Simulation summary

| Formula | Space group | Functional | Result | experiment |
|---|---|---|---|---|
| Ba4YNp3O12 | C2/m | r2SCAN shifted to the HSE06 gap | long-wavelength limit of the optical refractive index n∞ 2.04; clamped-ion dielectric permittivity ε(∞) 4.17; refractive index at a wavelength of 589 nm 2.14; optical anisotropy Δn in the long-wavelength limit 0.057; Δn at 589 nm 0.158; direct absorption onset at α = 1 μm⁻¹ 2.48 eV | - |
| barium sulfide (BaS) | P6_3/mmc | r2SCAN+rVV10 shifted to the HSE06 gap | long-wavelength limit of the optical refractive index n∞ 2.13; clamped-ion dielectric permittivity ε(∞) 4.56; refractive index at a wavelength of 589 nm 2.23; optical anisotropy Δn in the long-wavelength limit 0.074; Δn at 589 nm 0.115; reciprocal dispersive power 14 | BaS (B1, rock salt, Fm-3m): refractive index = 2.155 (at 589 nm); BaS (rock-salt, Fm-3m): electronic permittivity = 4.64 |
| C13H10FNO | P2_1 | r2SCAN+rVV10 shifted to the HSE06 gap | long-wavelength limit of the optical refractive index n∞ 1.83; clamped-ion dielectric permittivity ε(∞) 3.35; refractive index at a wavelength of 589 nm 1.90; optical anisotropy Δn in the long-wavelength limit 0.246; Δn at 589 nm 0.270; reciprocal dispersive power 16 | - |
| NASICON-type NaSn2(PO4)3 | R-3c | r2SCAN shifted to the HSE06 gap | long-wavelength limit of the optical refractive index n∞ 1.59; clamped-ion dielectric permittivity ε(∞) 2.54; refractive index at a wavelength of 589 nm 1.61; optical anisotropy Δn in the long-wavelength limit 0.010; Δn at 589 nm 0.009; reciprocal dispersive power 68 | - |
| InCrSbF6 | P1 | r2SCAN+U+rVV10 shifted to the HSE06 gap | long-wavelength limit of the optical refractive index n∞ 1.81; clamped-ion dielectric permittivity ε(∞) 3.26; refractive index at a wavelength of 589 nm 1.86; optical anisotropy Δn in the long-wavelength limit 0.102; Δn at 589 nm 0.132; reciprocal dispersive power 19 | - |
| K2CaHgCl6 | R3 | r2SCAN+rVV10 shifted to the HSE06 gap | long-wavelength limit of the optical refractive index n∞ 1.72; clamped-ion dielectric permittivity ε(∞) 2.97; refractive index at a wavelength of 589 nm 1.76; optical anisotropy Δn in the long-wavelength limit 0.017; Δn at 589 nm 0.017; reciprocal dispersive power 31 | - |
| RbNaSeO4 | P6_3 | r2SCAN shifted to the HSE06 gap | long-wavelength limit of the optical refractive index n∞ 1.53; clamped-ion dielectric permittivity ε(∞) 2.35; refractive index at a wavelength of 589 nm 1.55; optical anisotropy Δn in the long-wavelength limit 0.008; Δn at 589 nm 0.009; reciprocal dispersive power 56 | - |
| AcTeF | P-6m2 | r2SCAN shifted to the HSE06 gap with spin–orbit coupling | long-wavelength limit of the optical refractive index n∞ 2.45; clamped-ion dielectric permittivity ε(∞) 6.02; refractive index at a wavelength of 589 nm 2.62; optical anisotropy Δn in the long-wavelength limit 0.163; Δn at 589 nm 0.195; direct absorption onset at α = 1 μm⁻¹ 1.70 eV | - |
| SbAsO4 | P21/c | r2SCAN shifted to the HSE06 gap | long-wavelength limit of the optical refractive index n∞ 2.02; clamped-ion dielectric permittivity ε(∞) 4.10; refractive index at a wavelength of 589 nm 2.08; optical anisotropy Δn in the long-wavelength limit 0.108; Δn at 589 nm 0.120; reciprocal dispersive power 25 | - |
| KCuPd2F8 | P-1 | r2SCAN shifted to the HSE06 gap | long-wavelength limit of the optical refractive index n∞ 1.98; clamped-ion dielectric permittivity ε(∞) 3.93; optical anisotropy Δn in the long-wavelength limit 0.342; Δn at 589 nm 1.903; direct absorption onset at α = 1 μm⁻¹ 1.96 eV; theoretical onset energy in excess of the band gap Eg 0.03 eV | - |
| RbNa2YCl6 | R3 | r2SCAN+rVV10 shifted to the HSE06 gap | long-wavelength limit of the optical refractive index n∞ 1.62; clamped-ion dielectric permittivity ε(∞) 2.64; refractive index at a wavelength of 589 nm 1.65; optical anisotropy Δn in the long-wavelength limit 0.000; Δn at 589 nm 0.001; reciprocal dispersive power 45 | - |
| Na2CeNiF8 | P-1 | r2SCAN+U shifted to the HSE06 gap | long-wavelength limit of the optical refractive index n∞ 1.58; clamped-ion dielectric permittivity ε(∞) 2.48; refractive index at a wavelength of 589 nm 1.61; optical anisotropy Δn in the long-wavelength limit 0.080; Δn at 589 nm 0.098; reciprocal dispersive power 20 | - |
| MgRhOsO6 | P4_2nm | r2SCAN shifted to the HSE06 gap | long-wavelength limit of the optical refractive index n∞ 4.47; clamped-ion dielectric permittivity ε(∞) 20.0; refractive index at a wavelength of 589 nm 2.50; optical anisotropy Δn in the long-wavelength limit 0.252; Δn at 589 nm 0.033; direct absorption onset at α = 1 μm⁻¹ 0.80 eV | - |
| RbPbBiBr6 | P-31c | r2SCAN shifted to the HSE06 gap with spin–orbit coupling | long-wavelength limit of the optical refractive index n∞ 2.06; clamped-ion dielectric permittivity ε(∞) 4.25; refractive index at a wavelength of 589 nm 2.21; optical anisotropy Δn in the long-wavelength limit 0.025; Δn at 589 nm 0.038; reciprocal dispersive power 8.6 | - |
| Pb(SeH)I | P6_3mc | r2SCAN+rVV10 shifted to the HSE06 gap | long-wavelength limit of the optical refractive index n∞ 2.44; clamped-ion dielectric permittivity ε(∞) 5.97; refractive index at a wavelength of 589 nm 2.65; optical anisotropy Δn in the long-wavelength limit 0.174; Δn at 589 nm 0.250; direct absorption onset at α = 1 μm⁻¹ 3.17 eV | - |
| MnGa2MoO6 | C2/c | r2SCAN+U shifted to the HSE06 gap | long-wavelength limit of the optical refractive index n∞ 2.07; clamped-ion dielectric permittivity ε(∞) 4.28; refractive index at a wavelength of 589 nm 2.26; optical anisotropy Δn in the long-wavelength limit 0.188; Δn at 589 nm 0.487; direct absorption onset at α = 1 μm⁻¹ 2.03 eV | - |
| RaPb2BrF5 | P4/nmm | r2SCAN shifted to the HSE06 gap | long-wavelength limit of the optical refractive index n∞ 1.89; clamped-ion dielectric permittivity ε(∞) 3.56; refractive index at a wavelength of 589 nm 1.93; optical anisotropy Δn in the long-wavelength limit 0.039; Δn at 589 nm 0.048; reciprocal dispersive power 27 | - |
| Cs3PdH7 | P4/mbm | r2SCAN shifted to the HSE06 gap | long-wavelength limit of the optical refractive index n∞ 1.82; clamped-ion dielectric permittivity ε(∞) 3.30; refractive index at a wavelength of 589 nm 1.87; optical anisotropy Δn in the long-wavelength limit 0.019; Δn at 589 nm 0.022; reciprocal dispersive power 19 | - |
| MoTeSe | P-3m1 | r2SCAN+rVV10 shifted to the HSE06 gap | long-wavelength limit of the optical refractive index n∞ 3.77; clamped-ion dielectric permittivity ε(∞) 14.2; refractive index at a wavelength of 589 nm 4.72; optical anisotropy Δn in the long-wavelength limit 0.803; Δn at 589 nm 1.266; direct absorption onset at α = 1 μm⁻¹ 1.63 eV | - |
| BiFePaO6 | Cmm2 | r2SCAN+U shifted to the HSE06 gap | long-wavelength limit of the optical refractive index n∞ 2.33; clamped-ion dielectric permittivity ε(∞) 5.42; refractive index at a wavelength of 589 nm 2.48; optical anisotropy Δn in the long-wavelength limit 0.170; Δn at 589 nm 0.142; direct absorption onset at α = 1 μm⁻¹ 1.72 eV | - |
| TlPbO2Br | P21/m | r2SCAN+rVV10 shifted to the HSE06 gap | long-wavelength limit of the optical refractive index n∞ 2.32; clamped-ion dielectric permittivity ε(∞) 5.39; refractive index at a wavelength of 589 nm 2.65; optical anisotropy Δn in the long-wavelength limit 0.147; Δn at 589 nm 0.379; direct absorption onset at α = 1 μm⁻¹ 2.11 eV | - |
| Na3Cd2SbS6 | C2/m | r2SCAN shifted to the HSE06 gap | long-wavelength limit of the optical refractive index n∞ 2.39; clamped-ion dielectric permittivity ε(∞) 5.73; refractive index at a wavelength of 589 nm 2.64; optical anisotropy Δn in the long-wavelength limit 0.112; Δn at 589 nm 0.170; direct absorption onset at α = 1 μm⁻¹ 1.95 eV | - |
| Ag2MgSnTe4 | I-4 | r2SCAN+rVV10 shifted to the HSE06 gap | long-wavelength limit of the optical refractive index n∞ 2.97; clamped-ion dielectric permittivity ε(∞) 8.82; refractive index at a wavelength of 589 nm 2.93; optical anisotropy Δn in the long-wavelength limit 0.004; Δn at 589 nm 0.118; direct absorption onset at α = 1 μm⁻¹ 1.18 eV | - |
| CuGaTeS | I2_12_12_1 | r2SCAN shifted to the HSE06 gap | long-wavelength limit of the optical refractive index n∞ 2.94; clamped-ion dielectric permittivity ε(∞) 8.67; refractive index at a wavelength of 589 nm 3.36; optical anisotropy Δn in the long-wavelength limit 0.038; Δn at 589 nm 0.048; direct absorption onset at α = 1 μm⁻¹ 1.42 eV | - |
| Rb2NaLuBr6 | Fm-3m | r2SCAN+rVV10 shifted to the HSE06 gap | long-wavelength limit of the optical refractive index n∞ 1.75; clamped-ion dielectric permittivity ε(∞) 3.06; refractive index at a wavelength of 589 nm 1.78; reciprocal dispersive power 32; direct absorption onset at α = 1 μm⁻¹ 5.68 eV; theoretical onset energy in excess of the band gap Eg 0.27 eV | - |
| TlVF4 | P2_1/m | r2SCAN+U shifted to the HSE06 gap | long-wavelength limit of the optical refractive index n∞ 1.67; clamped-ion dielectric permittivity ε(∞) 2.79; refractive index at a wavelength of 589 nm 1.69; optical anisotropy Δn in the long-wavelength limit 0.034; Δn at 589 nm 0.035; reciprocal dispersive power 42 | - |
| RbTiP2O7 | P2_1/c | r2SCAN+U shifted to the HSE06 gap | long-wavelength limit of the optical refractive index n∞ 1.64; clamped-ion dielectric permittivity ε(∞) 2.67; refractive index at a wavelength of 589 nm 1.65; optical anisotropy Δn in the long-wavelength limit 0.050; Δn at 589 nm 0.057; reciprocal dispersive power 50 | - |
| C10H18Cl2CoN6 | P-1 | r2SCAN+rVV10 shifted to the HSE06 gap | long-wavelength limit of the optical refractive index n∞ 1.66; clamped-ion dielectric permittivity ε(∞) 2.76; refractive index at a wavelength of 589 nm 1.69; optical anisotropy Δn in the long-wavelength limit 0.102; Δn at 589 nm 0.114; reciprocal dispersive power 37 | - |
| Ag2PdP2O7 | C2/c | r2SCAN shifted to the HSE06 gap | long-wavelength limit of the optical refractive index n∞ 1.85; clamped-ion dielectric permittivity ε(∞) 3.44; refractive index at a wavelength of 589 nm 1.91; optical anisotropy Δn in the long-wavelength limit 0.058; Δn at 589 nm 0.072; reciprocal dispersive power 19 | - |
| Ag2CuTaS4 | Pmn2_1 | r2SCAN shifted to the HSE06 gap | long-wavelength limit of the optical refractive index n∞ 2.77; clamped-ion dielectric permittivity ε(∞) 7.67; refractive index at a wavelength of 589 nm 3.20; optical anisotropy Δn in the long-wavelength limit 0.128; Δn at 589 nm 0.242; direct absorption onset at α = 1 μm⁻¹ 2.54 eV | - |
| MgAlIO6 | P-31c | r2SCAN shifted to the HSE06 gap | long-wavelength limit of the optical refractive index n∞ 1.81; clamped-ion dielectric permittivity ε(∞) 3.27; refractive index at a wavelength of 589 nm 1.83; optical anisotropy Δn in the long-wavelength limit 0.071; Δn at 589 nm 0.075; reciprocal dispersive power 49 | - |
| CsSrBiBr6 | P312 | r2SCAN shifted to the HSE06 gap with spin–orbit coupling | long-wavelength limit of the optical refractive index n∞ 1.88; clamped-ion dielectric permittivity ε(∞) 3.52; refractive index at a wavelength of 589 nm 1.98; optical anisotropy Δn in the long-wavelength limit 0.002; Δn at 589 nm 0.004; reciprocal dispersive power 10 | - |